Computed values

ZrTi3Mo6Cr2 in R3m, on the lattice of Hf3ZrMo6Cr2 by MACE-MPA-0 (machine-learned potential) (remark: without LO-TO splitting) -> top zone-centre optical mode 198 cm^-1
TaCr2Mn in #216 by HISS (remark: without LO-TO splitting) -> top zone-centre optical mode 319 cm^-1